First-principles data

* aqueous oxidation of the Si-C bond of Si(OSiH3)3-CH3 (a cluster model of a low-k organosilicate) by peracetic acid, 3 more waters included explicitly, 1 mol dm⁻³ etchant, oxidation proceeds stepwise: r2SCAN-D4/SMD//B3LYP-D4 (remark: this method missed its lab check) Gibbs free energy of the reactant complex relative to the separated reactants at 25 °C 25.4 kJ mol⁻¹, ΔGIM relative to the sum of the isolated reactants (adduct intermediate, T = 25 °C) 85.7 kJ mol⁻¹, Gibbs energy of the second transition state relative to the separated reactants (C-O forms, Si-C breaks, O-O breaks and H transfer, 25 °C) 107.8 kJ/mol, free energy of the product complex with respect to the isolated reactants at 25 °C -305.1 kJ mol⁻¹
* otherwise H-covered Ge(110), reaction P(SiH3)3(g) → P(SiH3)2* + SiH3* (dissociative adsorption) at two bonded surface atoms (bare Ge and bare Ge), 1.36 nm² cell: HSE06-D3(BJ)//r2SCAN+rVV10 with a ωB97M-V cluster correction (remark: not checked against measurements) adsorption energy before reaction, E(adsorbed) − E(separated) -1.13 eV, reaction energy relative to the separated reactants -1.78 eV
* interstitial-type H defect near the boundary of non-crystalline SiO2 on non-crystalline InGaZnO4, z = 4.1 Å into a-SiO2 (z = 0 at interface 2), nearest bonded atoms 1 O at q = +1 and 1 Si at q = -1, εF = ε_VBM of a-InGaZnO4, μ set by molecular H2: DFT (r2SCAN) (remark: one site in one model; not converged with the cell's size; not checked against measurements) formation energy of the defect with charge q = -1 3.76 eV
* α-quartz SiO2 (P3221), C on Si's site, charge +1, spin 1/2, about C1 symmetry, nucleus: Si with 4 O at 1.61 to 1.62 Å, 4.18 Å from the atom with the most spin: DD-PBE0 on HSE06 geometries Voronoi atomic spin population ρ 0.000 electrons
* monoclinic ZrO2 (P21/c), vacancy of Zr, charge -1, spin 1/2, about C1 symmetry, nucleus: O with 3 Zr at 2.06 to 2.11 Å, 2.89 Å from the atom with the most spin: r2SCAN on HSE06 geometries (remark: the state is in doubt; in a test radical the isotropic part was over 25% off the all-electron value) isotropic part of the ¹⁷O hyperfine tensor -4.80 MHz, b(¹⁷O) in A∥ = a + 2b -3.00 MHz
* Hf0.5Zr0.5O2 (Pca2₁) doped with Ce at 6.25% of the cation sublattice, single-domain (001) epitaxial film at +1% in-plane biaxial strain, single Hf15Zr15Ce2O64 SQS, 1 ∥ long axis, 3 ∥ polarization defined relative to the fluorite phase: r2SCAN+rVV10 (remark: not checked against measurements) second-order elastic constant C11 327 GPa, second-order elastic constant C22 383 GPa, second-order elastic constant C33 365 GPa, second-order elastic constant C23 122 GPa, second-order elastic constant C13 97 GPa, second-order elastic constant C12 120 GPa
* Al-Ta co-doped m-Hf0.5Zr0.5O2 (P21/c), 6.25 cat% Al and 6.25 cat% Ta, in-plane lattice fixed to the polar phase's (001) plane at +2% biaxial strain, most stable orientation of this phase, one Hf14Zr14Al2Ta2O64 special quasirandom structure: r2SCAN+rVV10 average AIM (Bader) charge of Al 2.60 e, average AIM (Bader) charge of Hf 2.72 e, average AIM (Bader) charge of Zr 2.68 e, average AIM (Bader) charge of Ta 3.04 e, average AIM (Bader) charge of O -1.36 e
* lone copper adatom on suspended monolayer graphene with a subnanometre one-ring pore (six C atoms removed) whose 6 edge atoms are each capped by one fluorine atom: HSE06+rVV10 on r2SCAN+rVV10 geometries (remark: the same calculation in r2SCAN+rVV10 missed its lab check) saddle-point energy for passing through, measured from the free-atom limit 0.86 eV, transition-state energy for passing through the sheet, relative to an adatom on the pristine sheet 1.12 eV